DFT-PBE predicts that Sc2InN3 (space group No. 139) (-2.25% uniaxial strain parallel to [001]) has a lowest zone-center optical phonon frequency (negative if imaginary) of 129.2 cm⁻¹.
DFT-r2SCAN gives WGeSi (space group No. 107) (at a pressure of 12 GPa) a lowest zone-center optical phonon frequency (negative if imaginary) of 206.0 cm⁻¹.
DFT-PBEsol gives MgZnO2 (space group No. 156) (-2% uniaxial strain parallel to [0001]) a lowest zone-center optical phonon frequency (negative if imaginary) of 134.1 cm⁻¹.
DFT-PBEsol gives YLuSi2O7 (space group No. 5) (at a pressure of 3 GPa) a lowest zone-center optical phonon frequency (negative if imaginary) of 98.63 cm⁻¹, a direction-averaged optical dielectric constant of 3.314 and a long-wavelength index of refraction (isotropic average) of 1.820.
PET-OMat-S (machine-learned potential) predicts that Ti4AlGeC2 (space group P-6m2) has a lowest zone-center optical phonon frequency (negative if imaginary) of 99.11 cm⁻¹.
PET-OMat-S (machine-learned potential) gives InN (-1.5% uniaxial strain parallel to [0001]) a lowest zone-center optical phonon frequency (negative if imaginary) of 89.86 cm⁻¹.
DFT-PBEsol gives Pb4SSe3 (space group No. 123) (ε = -4.5% along [001], all other strain components zero) a lowest zone-center optical phonon frequency (negative if imaginary) of 12.81 cm⁻¹.
SevenNet-l3i5 (machine-learned potential) gives AgRu3Si2 (space group P6/mmm) a lowest zone-center optical phonon frequency (negative if imaginary) of -77.13 cm⁻¹.
DFT-PBE gives SnSi7C8 (space group Pm) (+6.75% shear strain between [010] and [001]) a lowest zone-center optical phonon frequency (negative if imaginary) of 119.8 cm⁻¹, a direction-averaged optical dielectric constant of 7.588 and a long-wavelength index of refraction (isotropic average) of 2.755.
DFT (LDA) gives MgCdSe2 (space group No. 156) a lowest zone-center optical phonon frequency (negative if imaginary) of 37.19 cm⁻¹.
EAM (force field) predicts that Pt2AgCu3 (space group No. 6) has a lowest zone-center optical phonon frequency (negative if imaginary) of 63.53 cm⁻¹.
GFN1-xTB (tight binding) gives AgCu2Cl3 (space group No. 119) a lowest zone-center optical phonon frequency (negative if imaginary) of 47.72 cm⁻¹.